DFT results

Crystal, Symmetry, System, Theory, Remark, Result
wurtzite AlN, P63mc, "Se on N's site, charge +1, no free-carrier scattering, 1e20 defects/cm³, averaged over directions", r²SCAN + T-matrix and Boltzmann transport, this method missed its lab check on dopants that give free carriers; the defect's scattering is probably a little low, lattice contribution to thermal conductivity at 300 K including boundary scattering with L_b = 20 nm 27.2 W/mK; lattice contribution to thermal conductivity at 300 K including boundary scattering with L_b = 100 nm 53.1 W/mK; lattice contribution to thermal conductivity at 300 K including boundary scattering with L_b = 1000 nm 82.4 W/mK
AlSb, -, "Sn-for-Sb substitution (SnSb), q = -1, defect density 1×10²⁰ cm⁻³, without phonon-carrier scattering", r²SCAN + T-matrix and Boltzmann transport, this method missed its lab check on dopants that give free carriers; the defect's scattering is probably a little low; the change in the bonds probably reaches beyond the atoms calculated, κ_lat at 300 K with the defect modeled as a pure force-constant perturbation 52.1 W/mK
3C-SiC, -, "Pd-for-C substitution (PdC), q = +2, defect density 1×10²⁰ cm⁻³, without phonon-carrier scattering", PBEsol (partly with r²SCAN force constants) + T-matrix and Boltzmann transport, "the same calculation in r2SCAN missed its lab check on dopants that give free carriers; the defect's scattering is probably a little low; may not be converged in the phonon mesh; from a small supercell, whose images affect the defect strongly", κ_lat at 300 K with the defect modeled as a pure force-constant perturbation 238 W/mK
baddeleyite-type HfO2, -, "H-for-O substitution (HO), O_3c site, defect charge +1, N_def = 1×10²⁰ cm⁻³, scattering by carriers omitted, directional average", r²SCAN + T-matrix and Boltzmann transport, this method missed its lab check on dopants that give free carriers; the host's anharmonic force constants fit less well than usual, lattice thermal conductivity at 300 K with defect scattering from the mass difference only 13.0 W/mK
MgO, -, "Bi-for-Mg substitution (BiMg), q = +1, defect density 1×10²⁰ cm⁻³, without phonon-carrier scattering", PBEsol (partly with r²SCAN force constants) + T-matrix and Boltzmann transport, the same calculation in r2SCAN missed its lab check on dopants that give free carriers, lattice thermal conductivity at 300 K with defect scattering from the mass difference only 41.6 W/mK
GaInZnO4, No. 160, "Be-for-Ga substitution (BeGa), ordered approximant, 1e20 defects/cc, each with charge -1, excl. free-carrier scattering, directional avg.", HSE06 (partly with r²SCAN force constants) + T-matrix and Boltzmann transport, "the same calculation in r2SCAN missed its lab check on dopants that give free carriers; the real, disordered material conducts heat much less well", lattice thermal conductivity at 300 K with defect scattering from the mass difference only 24.6 W/mK
sapphire (Al2O3), -, "Pd-for-Al substitution (PdAl), +1 charge state, 1 × 10²⁰ defects per cm³, excluding scattering by free carriers, isotropic average", r²SCAN + T-matrix and Boltzmann transport, this method missed its lab check on dopants that give free carriers; the defect's scattering is probably a little low, κ_lat at 300 K with the defect modeled as a pure force-constant perturbation 36.9 W/mK
Ge, -, "S at a substitutional site (SGe), defect charge +1, spin moment 1 μ_B, phonon-electron scattering not included", PBEsol (partly with r²SCAN force constants) + T-matrix and Boltzmann transport, "the same calculation in r2SCAN missed its lab check on dopants that give free carriers; leaves out scattering by the defect's spin or reorientation; from a small supercell, whose images affect the defect strongly; the host's gap nearly or wholly closes in this functional; sensitive to a small gap between the defect's levels", "phononic thermal conductivity at 300 K with 1 × 10¹⁷ defects per cubic centimeter 49.9 W/mK; κ_L at 300 K with 1 × 10¹⁸ defects/cm³ 49.5 W/mK; phonon thermal conductivity at 300 K and a defect density of 1 × 10¹⁹ cm⁻³ 46.5 W/mK; lattice thermal conductivity κ_L (300 K, 1e20 defects/cm³) 32.7 W/mK; k_L (300 K, defect conc. 1e21 cm⁻³) 13.5 W/mK"
corundum-type Ga2O3, -, "Fe-for-Ga substitution (FeGa), charge q = 0, 2S = 5, n_def = 1×10²⁰ cm⁻³, direction-averaged", PBEsol (partly with r²SCAN force constants) + T-matrix and Boltzmann transport, the same calculation in r2SCAN missed its lab check; leaves out scattering by the defect's spin or reorientation, lattice thermal conductivity at 300 K with defect scattering from the mass difference only 15.2 W/mK; κ_lat at 300 K with the defect modeled as a pure force-constant perturbation 15.2 W/mK
bixbyite In2O3, No. 206, "Al-for-In substitution (AlIn), In site with S6 symmetry, neutral charge state, defect concentration 1 × 10²⁰ cm⁻³", r²SCAN + T-matrix and Boltzmann transport, this method missed its lab check, lattice thermal conductivity at 300 K with defect scattering from the mass difference only 12.9 W/mK; κ_lat at 300 K with the defect modeled as a pure force-constant perturbation 13.1 W/mK
cubic diamond (C), -, "F at a substitutional site (FC), q = +1, without phonon-carrier scattering", r²SCAN + T-matrix and Boltzmann transport, "this method missed its lab check on dopants that give free carriers; rough, as it's largely extrapolated to long waves", "k_L (300 K, defect conc. 1e21 cm⁻³) 220 W/mK"
beta-Si3N4, No. 176, "In-for-Si substitution (InSi), -1 charge state, 1 × 10²⁰ defects per cm³, excluding scattering by free carriers, isotropic average", r²SCAN + T-matrix and Boltzmann transport, this method missed its lab check on dopants that give free carriers; the defect's scattering is probably a little low; may not be converged in the phonon mesh; this method makes the pure crystal's conductivity far too high, lattice contribution to thermal conductivity at 300 K including boundary scattering with L_b = 20 nm 16.3 W/mK; lattice contribution to thermal conductivity at 300 K including boundary scattering with L_b = 100 nm 27.8 W/mK; lattice contribution to thermal conductivity at 300 K including boundary scattering with L_b = 1000 nm 40.4 W/mK
zinc-blende AlP, F-43m, -, r²SCAN + Boltzmann transport (3- and 4-phonon scattering), only informally compared with measurements, lattice thermal conductivity at 300 K without isotope scattering 106 W/mK
AlAs, -, "Sb-for-Al substitution (SbAl), q = +2, defect density 1×10²⁰ cm⁻³, without phonon-carrier scattering", PBEsol (partly with r²SCAN force constants) + T-matrix and Boltzmann transport, "the same calculation in r2SCAN missed its lab check on dopants that give free carriers; the defect's scattering is probably a little low; from a small supercell, whose images affect the defect strongly", lattice contribution to thermal conductivity at 300 K including boundary scattering with L_b = 20 nm 6.02 W/mK; lattice contribution to thermal conductivity at 300 K including boundary scattering with L_b = 100 nm 11.9 W/mK; lattice contribution to thermal conductivity at 300 K including boundary scattering with L_b = 1000 nm 20.1 W/mK
GaAs, -, "Cu-for-Ga substitution (CuGa), q = -2, defect density 1×10²⁰ cm⁻³, without phonon-carrier scattering", PBEsol (partly with r²SCAN force constants) + T-matrix and Boltzmann transport, the same calculation in r2SCAN missed its lab check on dopants that give free carriers; the defect's scattering is probably a little low; the change in the bonds probably reaches beyond the atoms calculated, lattice contribution to thermal conductivity at 300 K including boundary scattering with L_b = 20 nm 5.49 W/mK; lattice contribution to thermal conductivity at 300 K including boundary scattering with L_b = 100 nm 11.6 W/mK; lattice contribution to thermal conductivity at 300 K including boundary scattering with L_b = 1000 nm 21.4 W/mK
zinc-blende InP, F-43m, "Mn on In's site, charge -1, 5 unpaired electrons, no free-carrier scattering, 1e20 defects/cm³", r²SCAN + T-matrix and Boltzmann transport, this method missed its lab check on dopants that give free carriers; leaves out scattering by the defect's spin or reorientation; the change in the bonds probably reaches beyond the atoms calculated, lattice thermal conductivity at 300 K with defect scattering from the mass difference only 41.4 W/mK